We ran transition-state theory on ωB97M-V//r2SCAN+rVV10 on bis(ethylcyclopentadienyl)ruthenium adsorbed on a full inhibitor layer of trimethoxy(phenyl)silane (bound by SiPh(OMe)3 + H* → SiC8H11O2* + CH4O; 2.1 per nm²), less one molecule per cell, on amorphous SiO$_2$ with 4.1 OH/nm² (slab cell with a surface area of 1.45 nm²) (remark: not checked against measurements; one patch of a glass that a learned potential made; the reference layer relaxed to a lower form; the slab has a lower form; with estimated vibrations) and found that its E$_a$(molecular desorption, 250 °C) in the Arrhenius rate law is 0.98 eV, its lg(k$_{des}$/s⁻¹), molecular desorption, T = 150 °C is 6.5, its lg(k$_{des}$/s⁻¹), molecular desorption, T = 250 °C is 8.8 and its lg(k$_{des}$/s⁻¹), molecular desorption, T = 350 °C is 10.3.